Formula; System; Functional; Remark; Dissociation energy at 0 K [eV]
gas-phase dissociation Zn(allyl)Cl⁻ → ZnCl + allyl⁻; -; ωB97M-V//ωB97X-D3(BJ); not checked against measurements; 2.46
gas-phase dissociation SnF4(thf)⁺ (in loosely held pieces) → SnF4⁺ + THF; thf: tetrahydrofuran; ωB97M-V//ωB97X-D3(BJ); not checked against measurements; 5.06